Si-N bond breaking by H2O in the water-solvated Si(CH3)(OH)2-NHSiH3 cluster model of SiCN, 3 further explicit waters, in pure water, an alternative to the lowest path found, associative path by LC-ωPBE-D3(BJ)/SMD//B3LYP-D4 (remark: this method missed its lab check; ωB97M-V's Si-N barriers are far below those from measured etch rates) → Gibbs energy barrier at 25 °C (largest rise from the reactants or any minimum reached first) 103.3 kJ/mol